{"compound": "HCHO* → HCO* + H* on Ru(0001) precovered with 5.9 CH₃/nm²", "system": "simulation cell of 1.02 nm² in the surface plane", "method": "rev-vdW-DF2", "C-H distance in the transition state (breaking bond) [Å]": 1.55, "magnitude of the transition state's imaginary frequency (rigid slab) [cm-1]": 655, "net Bader charge on the adsorbate in the transition state [e]": -0.66}
{"compound": "clean Cu(111) + 9.1 F/nm²", "system": "recoil ejection of Cu from the surface, θ = 0° kick along the outward normal to Cu, anchored by 9 Cu-Cu and 2 Cu-F bonds, 1.33 Å below the highest atom, 0.66 nm² cell, 0 K", "method": "r2SCAN molecular dynamics", "remark": "not checked against measurements", "outward kinetic energy left to the Cu once it has escaped (estimated after a recoil of 6.768 eV) [eV]": 1.28}
{"compound": "interstitial O near SiO₂ on Si-strained Si₀.₅Ge₀.₅(001)", "system": "z = 0.9 Å into Si₀.₅Ge₀.₅ from interface 2, at charge 0 1 Ge and 1 Si neighbours, at charge -2 2 Si neighbours", "method": "HSE06", "remark": "one site in one model; its rebonding leaves an atom further out short of a bond; its depth differs with its charge; this method missed its lab check", "effective correlation energy U (charge -1) [eV]": -0.78}
{"compound": "a-InGaZnO (In:Ga:Zn = 10:1:1)", "system": "O atom (neighbours Ga at 1.89 Å (which has 4 O), In at 2.13 Å (5 O), In at 2.19 Å (6 O)), no defects, quench #5, broadening = 1 eV, energy calibrated to expt. ZnO peak", "method": "r2SCAN with half a core hole", "remark": "such values missed their lab check; a learned potential made the glass", "onset of the O K-edge absorption (where the cross-section reaches 0.25 Mb) [eV]": 531.44, "centroid of the O K-edge absorption (over 528 to 548 eV) [eV]": 538.44, "peak energy of the O K-edge absorption (1st of 3 peaks) [eV]": 534.1, "peak energy of the O K-edge absorption (2nd of 3 peaks) [eV]": 538.0, "peak energy of the O K-edge absorption (3rd of 3 peaks) [eV]": 545.5}
{"compound": "indium gallium zinc oxide", "space_group": "P2/m", "system": "vacancy–zinc complex (VGa–ZnGa), cation-ordered structure, total magnetic moment 2 μB for q = 0 and 1 μB for q = -1", "method": "HSE06", "mass-weighted displacement ΔQ between the charge states (0/-1) [amu^½ Å]": 4.23, "largest displacement of an atom between the charge states (0/-1) [Å]": 0.65}
{"compound": "F⁻-induced Si–N bond scission in SiF₃-NHSiH₃ (a cluster representing silicon nitride) in water", "system": "4 additional explicit water molecules, 1 M etchant, associative mechanism", "method": "ωB97M-V/SMD//B3LYP-D4", "remark": "this method missed its lab check", "electronic energy of the third intermediate relative to the separated reactants (adduct) [kJ/mol]": -134.3, "electronic energy of the fourth transition state relative to the separated reactants (Si-N breaks) [kJ/mol]": -103.6, "electronic energy of the product complex relative to the separated reactants [kJ/mol]": -120.8}
{"compound": "adsorbate-free RuO₂(110)", "system": "ordered monolayer of the amine C6H7N (R-NH2 → RNH2*, R = phenyl)", "method": "optB88-vdW on rev-vdW-DF2 geometries", "remark": "not checked against measurements; r2SCAN+rVV10's magnetism here may be an artefact; a small difference, which magnifies errors; at one density or more, without spin, though the layer may be magnetic", "reaction energy per added molecule (on going from 2.55 to 3.40 per nm², negative if favourable) [eV]": -1.6, "reaction energy per added molecule (on going from 3.40 to 5.10 per nm², negative if favourable) [eV]": -0.4}
{"compound": "titanium monosilicide", "space_group": "Pnma", "system": "randomly distributed Si vacancies, 6.2 per 100 lattice sites, i.e. 12% of the Si sublattice, ferromagnetic initialization, static lattice, directionally averaged, two-current model", "method": "PBEsol + Kubo-Greenwood", "remark": "spin mixing could raise it; may be somewhat high, as the method gives the perfect crystal a resistivity too; the host has few or slow carriers, so it may be off severalfold; relaxed without spin", "residual resistivity [μΩ cm]": 158, "residual resistivity per defect concentration [μΩ cm per % of sites]": 25}
{"compound": "the reaction Ti(N(CH3)2)2Cl2* → Ti(N(CH3)2)2Cl* + Cl* on Si-terminated C54-TiSi2(111) precovered with 7.3 CH3 per nm²", "system": "1.36 nm² cell", "method": "r2SCAN+rVV10//rev-vdW-DF2", "remark": "the same calculation in rev-vdW-DF2 missed its lab check on clean surfaces' barriers; the surface itself rearranges; the layer rearranges into a lower form than its reference; an adsorbed state may be short-lived; the layer has a lower arrangement that the search missed; counts from the reactant's rearranged layer; the top may be too high, as its layer is in a higher form than the reactant's; may include a further rebuilding of the surface", "activation barrier from the adsorbed reactant [eV]": 1.70}
{"compound": "gaseous Se(NH2)(OtBu)", "system": "name: amido(tert-butoxo)selenium", "method": "ωB97M-V//ωB97X-D3(BJ)", "Se 4p share of the orbital emptied by vertical ionization [%]": 83, "O 2p share of the orbital emptied by vertical ionization [%]": 8, "root-mean-square radius of the orbital emptied by vertical ionization [Å]": 1.6}
{"compound": "GaF₃(s)", "space_group": "R-3c", "system": "etch reaction GaF3(s) + THF(g) → GaF3(THF)(g)", "method": "ωB97M-V//r2SCAN+rVV10", "remark": "only r2SCAN+rVV10 has a lab check's verdict", "overall reaction energy per atom removed [eV]": 1.29}
{"compound": "O interstitial near the amorphous ZrO₂/amorphous Al₂O₃ interface", "system": "5.3 Å into a-ZrO₂ from interface 1, 3 Zr neighbours at q = +2, 3 Zr neighbours at q = -2, EF = E_VBM(a-ZrO₂), vs. O₂ molecules", "method": "HSE06", "remark": "one site in one model; not converged with the cell's size; its depth differs with its charge; not checked against measurements", "formation energy (charge -2) [eV]": 4.37}